Calculated properties

[vdW-DF] rhombohedral ZnIn2SnO6 (R-3): computed smallest direct gap = 1.393 eV